Computed values

Formula; Space group; Theory; Computed bandgap [eV]
WMo2Ni; R-3m; HSEsol; 0.00